First-principles data

rev-vdW-DF2 run on PdSeS [Pca21, #29], ε_biax = -1% in the (001) plane finished: electronic DOS in a window of about ±0.4 eV centered on the Fermi energy = 0.150 states/eV per atom, E(ε) − E(0) = 1.247 meV/atom, mean in-plane stress (negative in compression) = -1.190 GPa